Ge2H3LiO6 (Cm) was studied in r²SCAN, where its energy of formation equals -1.61 eV per atom.
Within vdW-DF-cx, Ge2Sb2Se3Te2 (P-3m1) is found to have a density of 6.16 g/cm³ and a states at Fermi level of 0.00 per eV per atom.
AcTe3S (P4/nmm) was studied in r²SCAN+rVV10, where its computed band gap equals 0.00 eV.
BH3Li (C2/c) was studied in HSE06, where its computed least direct gap equals 6.24 eV.
Within Pollmann-Büttner model on r²SCAN, with the ions' screening, CaN2Sn (P63/mmc) is found to have a binding energy of the direct exciton with the ions' screening of 0.006 eV and a radius of the direct exciton with the ions' screening of 56.4 Å.
Within r²SCAN+rVV10 with independent particles and HSE06's gap, Zn4SbBr5 (Pmm2) is found to have an electronic permittivity by independent particles of 4.60, a limiting solar efficiency of a film 500 nm thick of 10.9 % and an absorption coefficient at 589 nm of 0.33 per μm.
H7Ir2Mg3 (C2/m) was studied in PBEsol, where its density equals 7.28 g/cm³ and its states at Fermi level equals 0.22 per eV per atom.
Within r²SCAN+rVV10, ScSe2Tl (P-3m1) is found to have a volume of 26.0 Å³ per atom.
Within r²SCAN, O10Si3Sr2Zr (P-1) is found to have a static permittivity of 12.7.
BaPtBi (P63/mmc) was studied in PBEsol, where its net moment equals 0.00 μB per atom.
Hf2TiCS2 (R-3m) was studied in r²SCAN (remark: the magnetic order is undecided), where its net moment equals 0.00 μB per atom.
Within r²SCAN, AlGa (I4/mmm) is found to have a resistivity at 300 K of a square wire 8 nm wide in r2SCAN of 10.7 μΩ cm.